First-principles data

[DD-RSH-CAM] wurtzite cadmium(II) selenide, zinc interstitial (Znᵢ): nearest-neighbour Zn–Cd distance, charge state 0 = 2.84 Å